First-principles data

Ga16BePb7Te16Se16 in P1 | HSEsol | mean atomic volume: 28.7 Å³ per atom
Zr6C5 in C2/m | r2SCAN meta-GGA | E_f: -0.97 eV per atom
LaPd2Pt3 in P6/mmm | DFT-LDA | modulus of elasticity in shear: 79 GPa | Young's modulus E: 210 GPa
MoV3O6 in R3 | a search for hops corrected in HSE06 (with a learned potential, which alone relaxed some or all structures) | HSE06-calculated migration energy E_m for 3D diffusion of H_i: 0.678 eV